{"compound": "hexagonal La2O3", "space_group": "P-3m1", "system": "N on O's site next to Si on La's site, charge +1, spin 1/2, on the O site with 6 La at a mean 2.73 Å, about Cs symmetry, nucleus: La with 6 O at 2.39 to 2.73 Å and 1 N at 2.41 Å, 2.41 Å from the atom with the most spin", "method": "DFT-HSE06", "remark": "this charge is never the stable one; the isotropic part lacks core polarization", "¹³⁹La isotropic hyperfine coupling constant [MHz]": 282, "anisotropic HF constant b of ¹³⁹La (defined by A∥ = a + 2b) [MHz]": 63.6}